Calculated properties

Calculations on the ordered AlP$_{0.5}$Sb$_{0.5}$(110) surface (space group I$\bar{4}$2d) (6.2 Å slab) with HSE yield a specific surface energy of 0.81 J/m2.

Calculations on Pd substituting for Rh (site 1 of 3) in Zr3MoRh2 (space group P-3m1) (1 in 12) with GGA-PBEsol yield a substitution energy E$_{sub}$ of 0.43 eV.

Calculations on In-site Re (Re$_{In}$) in zinc blende InN (1-in-16 replacement) with MACE-MPA-0 (machine-learned potential) yield a substitution energy E$_{sub}$ of 2.10 eV.

With GGA-PBEsol, we obtain for the Mn-Ga compound MnGa$_{12}$ (space group Im$\bar{3}$) a near-Fermi-level density of states (DOS, window half-width ≈ 0.4 eV) of 0.363 states/eV per atom, a spin polarisation in the vicinity of the Fermi level of -1.29 % and a largest atomic spin magnetic moment of 0.493 μ_B.

Calculations on a neutral Pd interstitial in CaYPd5Si2 (space group P4/mmm) (36-atom cell, from the pure elements) with r2SCAN+rVV10 yield a formation energy E$_{f}$ of 1.80 eV.

With r2SCAN+SOC, we obtain for the (110) surface of Ta-Pt compound TaPt$_{2}$ (space group I4/mmm) (11.9 Å slab) a vacuum work function of 4.98 eV.

Calculations on a neutral Pt vacancy defect (Vac$_{Pt}$) (next to 2 S, 2 Se and 2 Te) in ordered PtS$_{0.8}$Se$_{0.6}$Te$_{0.6}$ (space group P1) (vs. pure elements, 30 atoms/cell) with r2SCAN+D3(BJ) (remark: doubtful: the cell, or its vacuum, may be too small for this result) yield a formation energy E$_{f}$ of 2.21 eV.

Calculations on the (10$\bar{1}$0) surface of Ru-Ir-Co compound Ru$_{3}$Ir$_{2}$Co (space group P$\bar{3}$m1) (6.9 Å slab) with r2SCAN+rVV10 yield a near-Fermi-level density of states (DOS, window half-width ≈ 0.2 eV) of 1.173 states/eV per atom, a spin polarisation in the vicinity of the Fermi level of -8.96 % and a largest atomic spin magnetic moment of 1.970 μ_B.